First-principles data

In2Ti5 [#12], Ga_In defect, 1 of 8 replaced; hybrid DFT (HSE06); energy of substitution -0.60 eV
AlGaP2 [#156], Pb_Al defect (site 3 of 4), 1 of 16 replaced; DFT-PBEsol; energy of substitution 2.57 eV
ZnZrY [#63], Sc_Zr defect, 1 of 12 replaced; DFT-PBEsol; energy of substitution -0.16 eV
Sn3Pd4La2Ge [#21], Mg_Sn defect (4-fold site), 1 of 9 replaced; r2SCAN+D3(BJ) (remark: doubtful: it includes the strain energy of another functional's geometry); energy of substitution 0.12 eV
Pd3Mg4 [#148], Cu_Pd defect, 1 of 12 replaced; DFT (LDA) (remark: doubtful: it includes the strain energy of another functional's geometry); energy of substitution 1.32 eV
β-indium monoselenide, Te_Se defect, 1 of 16 replaced; rVV10; energy of substitution 0.47 eV
K2NaRhH6 [P-3m1], Ba substituting for K, 1 in 12; hybrid DFT (HSE06) (remark: doubtful: it includes the strain energy of another functional's geometry); energy of substitution 0.11 eV
Ga3AgAu4La2 [#21], Co_Au defect (site 2 of 3), 1 of 12 replaced; DFT-PBEsol; energy of substitution 0.71 eV
chalcopyrite zinc germanium arsenide, Re_Zn defect, 1 of 8 replaced; hybrid DFT (HSE06) (remark: doubtful: it includes the strain energy of another functional's geometry); energy of substitution 3.06 eV
Mg2ScNi9 [R-3m], Li substituting for Mg, 1 in 6; DFT-PBEsol; energy of substitution 0.62 eV
In3AgP2Te2 [#115], Pb_In defect (next to 2 P and 2 Te), 1 of 12 replaced; DFT (r2SCAN); energy of substitution 1.26 eV
Pd2AgSn [P4/mmm], Cd substituting for Pd (next to 8 Pd and 4 Sn), 1 in 16; DFT (r2SCAN); energy of substitution 0.47 eV